DFT results

Task: estimate the r2SCAN result for Nb4Ru (C2/m).
Answer: volume 17.0 Å³ per atom

Task: estimate the r2SCAN result for rhombohedral Al4ZnAs4Se (R3m).
Answer: electronic permittivity by r2SCAN 7.85

Task: estimate the r2SCAN+rVV10 result for the (310) facet of orthorhombic Cd2HgTe3 (Cmc2_1).
Answer: surface energy 0.29 J/m²

Q: What does r2SCAN+rVV10 give for monoclinic ZrHg3Se2Br6 (P2_1/c)?
A: The theoretical band gap is 2.39 eV.

Task: estimate the r2SCAN result for the (023) facet of orthorhombic GaTi4C2 (Cmcm).
Answer: work function 3.76 eV

Q: What does HSE06, on the structure from r2SCAN+U give for tetragonal Mo2Ba3O7 (I4/mmm)?
A: The electronic permittivity is 5.90.

Q: What does r2SCAN+rVV10 give for orthorhombic Sn3NaTe4 (Cmmm)?
A: The volume is 30.7 Å³ per atom.

Task: estimate the r2SCAN result for Na3BaGe3 (P63/m).
Answer: net magnetic moment 0.00 μB per atom

Q: What does HSE06 give for Bi4Ta2O11 (P-1)?
A: The formation energy is -1.93 eV per atom.

Task: estimate the r2SCAN result for scheelite zirconium germanate.
Answer: static dielectric constant 17.1

Q: What does HSE06 give for alpha-lithium boron nitride?
A: The theoretical band gap is 4.65 eV.

Q: What does r2SCAN+D4 give for rhombohedral Sb4Te2S (R-3m)?
A: The volume is 30.8 Å³ per atom.